Simulation summary

We ran PBEsol on Pd8Al in I4/mmm (at 1.5 GPa) and found that its average volume per atom is 14.3 Å3/atom.
When TlSe-type InGaSe2 (at 0.5 GPa) is calculated with LDA, the average volume per atom is 23.3 Å3/atom.